Simulation summary

| crystal | space group | method | result |
|---|---|---|---|
| Ni5SbP | P4/mmm | DFT-r2SCAN | interband ε2 (3 eV) 11; interband ε2 (5 eV) 8.3 |
| C4H14Ga2N2Se5 | C2/c | r2SCAN+rVV10 | hole mass (at 9° from c) 2.1 m_e; hole mass (at 9° from the normal to the bc plane) 5.7 m_e; hole mass (along b) 8.1 m_e |